Compound & Symmetry & System & Method & Remark & Result \\
\hline
the aqueous conversion of [Zn(C2H4O7P2)(H2O)4]²⁻ (octahedral, singlet, ligand bound by 2 phosphoryl O, protonated at alcohol O) to [Zn(C2H5O7P2)(OH)(H2O)]²⁻ (tetrahedral, singlet, ligand bound by 2 phosphoryl O, protonated at alcohol O and phosphoryl O) & - & balanced by liquid water; ligand, in any protonation state: 1-hydroxyethane-1,1-diphosphonate & ωB97M-V/SMD//B3LYP-D4 with 12 explicit outer waters and a learned potential's vibrations & not checked against measurements; unsure by about 10 kJ/mol & ΔG°(25 °C) 45.0 kJ mol⁻¹ \\
regular O atom (as a self-trapping site) near the interface of amorphous HfO2 on amorphous In3GaZn2O8 & - & 6.2 Å into the amorphous HfO2 from interface 2, at a site bonded to 2 Hf & TASK & one site in one model; one charge is only metastable; the glass itself may hold the carrier; the same calculation in HSE06 missed its lab check & (+2/+1) charge transition level above the VBM of amorphous In$_3$GaZn$_2$O$_8$ -0.03 eV; (+2/0) charge transition level above the VBM of amorphous In$_3$GaZn$_2$O$_8$ -0.08 eV; (+1/0) charge transition level above the VBM of amorphous In$_3$GaZn$_2$O$_8$ -0.13 eV \\
bare Co(0001) & - & tetrakis(dimethylamido)hafnium adsorbed on a full inhibitor layer of 3-hexyne (bound by hexyne → C6H9* + ½ H2; 3.4 per nm²), 1.47 nm² cell & transition-state theory on optB88-vdW//r2SCAN+rVV10 & not checked against measurements; with estimated vibrations & Arrhenius E$_a$ for molecular desorption at 250 °C 0.85 eV; log10 k$_{des}$ (k$_{des}$ in s⁻¹) for desorption of the intact molecule at 150 °C 9.0; log10 k$_{des}$ (k$_{des}$ in s⁻¹) for desorption of the intact molecule at 250 °C 10.9; log10 k$_{des}$ (k$_{des}$ in s⁻¹) for desorption of the intact molecule at 350 °C 12.2 \\
zinc-blende BP & - & substitutional Y on the B site, in the growth that favours it most, with chemical potentials relative to the elements of -3.71 eV for Y and -0.92 eV for B & r2SCAN with HSE06 band edges & not converged with the cell's size; the defect may not keep this charge in a larger cell; not checked against measurements & E$_{form}$ at the VBM (q = -1) 10.82 eV \\
reaction CH$_2$NH$_2$* → CH$_2$* + NH$_2$* on Si-terminated PtSi(011) (axes b < a < c) & - & - & r2SCAN+rVV10//rev-vdW-DF2 & not checked against measurements & reaction energy at infinite separation of the adsorbed species -0.52 eV \\
surface reaction cyclo[C(CHCH$_3$)CHCHCHCHCH](ads) → cyclo[C(CHCH$_2$)CHCHCHCHCH](ads) + H(ads) on Mo(110) & - & - & harmonic transition-state theory on r2SCAN+rVV10//rev-vdW-DF2 & the same calculation in rev-vdW-DF2 missed its lab check on barriers & log10 of the rate constant of the forward reaction in s⁻¹ at 200 °C 10.3; log10 of the rate constant of the forward reaction in s⁻¹ at 300 °C 10.8; log10 of the rate constant of the forward reaction in s⁻¹ at 400 °C 11.1; log10 of the reverse rate constant in s⁻¹ at 300 °C, per site at unit coverages 3.5 \\
wurtzite GaN & P63mc & Ga on N's site, charge +4, atom: N with 5 Ga at 1.97 to 2.13 Å, 2.1 Å from the defect & PBEsol ΔSCF on r2SCAN geometries & such values missed their lab check & N 1s core-electron binding energy shift (ΔCEBE) relative to the pristine lattice 1.96 eV \\
O₂Si≡Si• centre near the SiO$_2$/Si(110) interface & - & 1.4 Å into the amorphous SiO2 from interface 1, total charge 0, reaction: Si• + NH3 → Si-NH2 + H & RPBE & one path at one site in one model; the released atom ends up bonded, not free; an end point may not be fully relaxed; more than one step, with one saddle converged; not checked against measurements & barrier for the forward reaction 0.19 eV \\
monoclinic ZrO$_2$ & - & substitutional N on the O site next to a vacancy on the O sublattice, charge 0, spin 1/2, on the O site with 4 Zr at a mean 2.21 Å and the O site with 3 Zr at a mean 2.09 Å, about C1 symmetry, nucleus: Zr with 5 O at 2.06 to 2.29 Å and 1 N at 2.09 Å, 3.48 Å from the atom with the most spin & r2SCAN on HSE06 geometries & - & spin density integrated over the atom's Voronoi cell 0.183 electrons \\
Si-terminated MoSi$_2$(10$\bar{1}$1) slab (hexagonal bulk structure) with SiHBr adsorbed & - & - & rev-vdW-DF2 & - & shortest Si(adsorbate)–Si(surface) bond length 2.41 angstrom; minimum bond length from adsorbed-species silicon to surface molybdenum 2.50 angstrom; d_Si–H of the adsorbed species 1.50 angstrom; d_Si–Br of the adsorbed species 2.28 angstrom \\
a-In–Ga–Zn–O with cation ratio In:Ga:Zn = 10:1:1 & - & O atom (bonded to 3 In and 1 Zn; 3.24 Å from the defect) at an O vacancy holding one H (charge -1; as H on metal; the missing O was bonded to 4 In; nearest metals In at 2.2 Å, In at 2.4 Å, In at 2.5 Å, In at 2.6 Å and In at 2.6 Å) & LAK on r2SCAN geometries & such values missed their lab check; a learned potential made the glass; it may ionize in a larger cell; metals trap two of the electrons, and in HSE06 such forms are almost never as stable as charge +1; the sign means little, as η is near 1 & ¹⁷O C_Q 2.00 MHz \\
gaseous Ti(NH2)2(NMe2) & - & name: diamido(dimethylamido)titanium & CCSD(T)//ωB97X-D3(BJ) & not checked against measurements & first vertical ionization energy 6.08 eV; adiabatic ionisation energy 6.01 eV \\
SiOCH, modeled as methylated amorphous SiO$_2$ with 2.8 Si-CH$_3$ and 1.4 OH per nm² & - & reaction O-H* + Ru(cymene)(chd) → O-Ru(chd)(cymene·H)* (Ru(cymene)(chd) = (1,3-cyclohexadiene)(p-cymene)ruthenium) at a full inhibitor layer of acetic acid (bound by AcOH + OH* → C2H3O2* + H2O; 0.7 per nm²), 1.45 nm² cell, gas at 10 Pa & transition-state theory on HSE06-D3(BJ)//r2SCAN+rVV10 & not checked against measurements; an unconfirmed saddle; one patch of a glass that a learned potential made; the slab may have a lower form; with estimated vibrations & log k (base 10, k in s⁻¹) for the surface reaction from the adsorbed state at 250 °C -10.5 \\
gas-phase reaction RhCl3 → RhCl2 + Cl & - & - & a collision-limit estimate on ωB97M-V//PBE0-D3(BJ) & not checked against measurements; unsure, as CCSD(T) disagrees; a ground state's spin is unsure & upper-bound log10 k(p→∞) at 200 °C, with k in s⁻¹ -4.8; upper-bound log10 k(p→∞) at 300 °C, with k in s⁻¹ -1.1; upper-bound log10 k(p→∞) at 400 °C, with k in s⁻¹ 1.4 \\
gas-phase dissociation TeEt2 → TeEt + C2H5 & - & - & ωB97M-V//ωB97X-D3(BJ) & not checked against measurements & D_0 2.11 eV \\
aqueous cleavage of the Si-Si bond of Si(OSiH3)(SiH3)(OH)-SiH3 (a cluster model of silicon with oxygen) by HF2⁻ & - & 3 further explicit waters, etchant at 1 mol/L, associative path & ωB97M-V/C-PCM//B3LYP-D4 & this method missed its lab check; the change with temperature is unreliable & decadic logarithm of the Eyring–Polanyi rate per bond in s⁻¹ at 80 °C with etchant at 1 mol dm⁻³ 4.0 \\
InGaZnO$_4$ with an amorphous structure & - & O atom (bonded to 1 In, 1 Ga and 1 Zn; 3.03 Å from the defect) at an O vacancy (charge 0; the missing O was bonded to 1 In and 3 Zn; nearest metals Zn at 1.6 Å, Zn at 1.8 Å, In at 1.9 Å, Zn at 2.5 Å and Ga at 3.3 Å) & r2SCAN & not checked against measurements; a learned potential made the glass; with the core hole its sign may differ & initial-state O 1s core-level shift (CLS) from the mean O binding energy in the defect-free film -0.21 eV; O 1s BE shift (initial state only, same atom, defective minus pristine) 0.06 eV \\
1T-Ta$_2$CS$_2$ & - & r2SCAN structure & r2SCAN + Boltzmann transport with a constant relaxation time & this method missed its lab check on Hall coefficients for a constant mean free path; without dispersion, so weakly bound layers or chains may lie too far apart; the mean Hall coefficient's sign depends on the scattering that is assumed; so anisotropic that a polycrystal's value can lie far from the mean; numerically unsure, as it hardly conducts in one direction & ordinary Hall coefficient R$_0$ at 295 K in a weak field parallel to a (negative for electron-like carriers) 1.28 ×10⁻¹⁰ m³/C; initial slope dρ_H/dB of the ordinary Hall resistivity at 295 K for B ∥ c (negative if electron-like) -1.97 ×10⁻¹⁰ m³/C; ordinary Hall effect (OHE) coefficient averaged over orientations at 295 K (weak field, negative for electrons) 0.196 ×10⁻¹⁰ m³/C \\
wurtzite GaN with Mg on 8.33% of the cation sites and Ge on 8.33% of the cation sites & - & stress-free, one quasi-random Ga40Mg4Ge4N48 cell, single domain & LDA & the same calculation in r2SCAN+rVV10 missed its lab check & piezoelectric modulus d$_{33}$ 3.1 pm/V; piezoelectric modulus d$_{31}$ -1.6 pm/V; piezoelectric modulus d$_{15}$ -3.6 pm/V; d33,f piezo coefficient of a clamped thin film (c-axis direction) 2.27 pm/V \\
gas-phase dissociative electron attachment e⁻ + Rh(EtCp)2 → Rh(EtCp)⁻ + EtCp & - & - & PBE0-D3(BJ)//ωB97X-D3(BJ) & not checked against measurements & thermochemical onset at 0 K 3.14 eV \\
gas-phase ion-pair formation e⁻ + PH2(SMe) → PH2⁺ + SMe⁻ + e⁻ & - & - & B2GP-PLYP-D3(BJ)//ωB97X-D3(BJ) & not checked against measurements & thermochemical onset at 0 K 10.71 eV \\
MgO (magnesium oxide) & - & vacancy on the Mg sublattice next to H at an interstitial site, charge 0, spin 1/2, about C4v symmetry, nucleus: Mg with 6 O at 2.01 to 2.23 Å, 2.23 Å from the atom with the most spin & HSE06 & HSE06, which gave the structure, may spread the hole too far & ²⁵Mg quadrupolar coupling constant C$_Q$ 6.35 MHz; EFG asymmetry (V$_{xx}$ − V$_{yy}$)/V$_{zz}$ 0.00; spin density integrated over the atom's Voronoi cell 0.008 electrons; net s-electron spin within the atom's projector augmented-wave sphere -0.002 electrons; net p-electron spin within the atom's projector augmented-wave sphere 0.001 electrons; integrated d spin density inside the atomic PAW sphere 0.003 electrons \\
otherwise clean Ge(001)-2×1 & - & reaction H* + Cl* → HCl(g) (recombinative desorption) at neighbouring atoms of two dimers in one row (Ge-H and Sn-Cl), 2.56 nm² cell & r2SCAN+rVV10 & not checked against measurements & energy of reaction to the separated products 1.66 eV; reaction energy with products still adsorbed 1.30 eV; desorption energy of the gas-phase product 0.35 eV \\
a-Al$_2$O$_3$ slab with 7.2 surface OH per nm² & - & reaction [C5HF6O2]* + Mo(CO)6 → [C5HF6O2]Mo(CO)5* + CO at a full inhibitor layer of hexafluoroacetylacetone (enol) (bound by Hhfac + OH* → C5HO2F6* + H2O; 2.7 per nm²), 1.11 nm² cell & rev-vdW-DF2//r2SCAN+rVV10 & not checked against measurements; one patch of a glass that a learned potential made; the slab has a lower form & ΔE$_r$ for forming the adsorbed products from the non-interacting reactants 0.93 eV; ΔE, separated reactants → separated products 1.07 eV \\